| crystal | space group | functional | remark | energy relative to the composition-weighted average of MgZn2SeTe2 and MgCd2SeTe2 in their Imm2 forms [meV atom⁻¹] |
|---|---|---|---|---|
| MgZnCdSeTe2 | #5 | LDA | doubtful: it includes the strain energy of another functional's geometry | -0.379 |